Calculated properties

formula; space group; case; theory; remark; result; observed
corundum-type gallium oxide; -; -; BLYP; -; calculated direct gap E_g,dir 2.899 eV; smallest direct gap = 5.3 eV (α (corundum))
A15 Zr3Sn; Pm-3n; neutral Sn vacancy, 32-atom cell, Zr-rich; r²SCAN+rVV10; doubtful: it includes the strain energy of another functional's geometry; formation energy 2.83 eV; -